Task: estimate the HSE06+D3(BJ) result for rhombohedral S2Ta in R3m (at a pressure of 6 GPa).
Answer: DOS near EF (about ±0.2 eV) 0.555 states/eV per atom and ⟨vF⟩ 3.795 10⁵ m/s

Q: What does DFT-r2SCAN give for orthorhombic B4FePd3 in Pmm2 (two-up, one-down spin sequence)?
A: The highest spin magnetic moment among all atomic sites is 2.232 Bohr magnetons.

Task: estimate the vdW-DF2 result for orthorhombic AlCu2Fe4Hf4In3Rh2 in Fmm2 ((001) in-plane biaxial strain of +1%) (remark: doubtful).
Answer: highest spin magnetic moment among all atomic sites 0.987 Bohr magnetons

Task: estimate the DFT-PBEsol result for monoclinic Cr3Mo2W6 in C2/m.
Answer: average volume per atom 14.5 Å^3/atom

Q: What does r2SCAN+D3(BJ) give for trigonal Ga2In4SSe5 in P3m1 (at a pressure of 4 GPa)?
A: The electron effective mass m* is 0.13 m_0.

Q: What does MACE-MPA-0 (machine-learned potential) give for Cu4Pd3Sn3 in P3m1?
A: The average volume per atom is 18.2 Å^3/atom.

Q: What does DFT-HSE06 give for rhombohedral CoIn2O6Ti in R3?
A: The highest spin magnetic moment among all atomic sites is 2.704 Bohr magnetons.

Task: estimate the vdW-DF3-opt1 result for orthorhombic CaGaLaSn in Amm2.
Answer: average volume per atom 28.3 Å^3/atom

Q: What does DFT-HSE06 give for In2Ga3P5 in Imm2 (+0.8% biaxial strain in the (100) plane)?
A: The longest Ga bond length in the first coordination shell is 2.414 Å and the ε⊥ (normal to the (100) plane) is -0.451 %.

Task: estimate the TASK result for monoclinic Lu2N4TaZr in P2/m.
Answer: DOS near EF (about ±0.2 eV) 0.265 states/eV per atom

Q: What does PBEsol+DMFT give for V3S in I-42m?
A: The largest persistent d-electron local moment in the paramagnet is 0.227 Bohr magnetons, the maximum equal-time d-shell moment is 1.903 Bohr magnetons and the QP mass enhancement is 1.332.

Task: estimate the DFT-PBEsol result for Ca3Re2O7 in I4/mmm.
Answer: E_form -2.19 eV per atom

Task: estimate the vdW-DF3-opt2 result for chalcopyrite CuGaS2 in I-42d.
Answer: theoretical minimum direct band gap 0.665 eV
In experiments on it, the band gap is 2.4 eV.

Task: estimate the DFT-r2SCAN result for monoclinic Cl9Cs4I3Pb4 in Pm (+3% (100) biaxial strain, out-of-plane dimension fixed).
Answer: mean distance to the closest neighbouring atom 3.052 Å, shortest Pb nearest-neighbour distance 2.717 Å and longest Pb bond length in the first coordination shell 3.486 Å

Task: estimate the SevenNet-0+D3(BJ) (machine-learned potential) result for rhombohedral AlGaInS6Sc in R3.
Answer: lowest optical phonon frequency at Γ (imaginary shown as negative) 59.80 cm^-1

Task: estimate the DFT-PBEsol result for cubic Cs3F6Rh in Fm-3m.
Answer: average volume per atom 21.1 Å^3/atom

Q: What does SOGGA give for rhombohedral CoOSc2 in R-3m (uniaxial [0001] strain of -2%)?
A: The average volume per atom is 13.1 Å^3/atom.

Q: What does r2SCAN+rVV10 give for rhombohedral As2CrSe6 in R3 (same cell size and shape as CrP2Se6)?
A: The mean distance to the closest neighbouring atom is 2.352 Å and the average As-site bond length (4 nearest neighbors) is 2.353 Å.

Q: What does r2SCAN+rVV10 give for tetragonal CrMo8 in I4/mmm ((001) in-plane biaxial strain of -1%)?
A: The average volume per atom is 14.9 Å^3/atom.

Q: What does DFT-PBEsol give for orthorhombic Cu4Fr3Rb in Pmmm (same cell size and shape as Fr3RbAu4)?
A: The theoretical electronic band gap is 0.00 eV.

Task: estimate the PET-OMAD-S (machine-learned potential) result for orthorhombic Au2I4KTl in I222.
Answer: average volume per atom 36.5 Å^3/atom

Task: estimate the rev-vdW-DF2 result for tetragonal MoNTa in P4/nmm (at a pressure of 1.5 GPa).
Answer: DOS near EF (about ±0.2 eV) 0.268 states/eV per atom

Q: What does TASK give for tetragonal O6Sr2TiZr in P4/mmm (remark: doubtful)?
A: The harmonic mean of the directional hole effective masses is 1.338 m_0.

Task: estimate the DFT-PBEsol result for rhombohedral Hf2N4Sc3 in R-3m.
Answer: average volume per atom 12.7 Å^3/atom